Calculated properties

the (001) tetragonal ScTiN2 surface in P4/mmm was studied in r2SCAN, where its specific surface energy equals 1.47 J/m2.